Q: What does vdW-DF-cx give for In5CPN3 [Cm, No. 8] (remark: doubtful: it includes the strain energy of another functional's geometry)?
A: The excess enthalpy over a mechanical mixture of I4/m In5CN4 and I4/m In5CP4 is 89.51 meV per atom.